Crystal; Space group; System; Functional; Remark; Result
GeBi2Sb2Te7; P-3m1; -; MS2; -; calculated band gap 0.3 eV
LuTiSeO6; P312; at 8 GPa; revPBE; doubtful: the average over energy may be far from the value at the Fermi level itself, and can even change the other way; density of states within about 0.2 eV of the Fermi level 0.474 states/eV per atom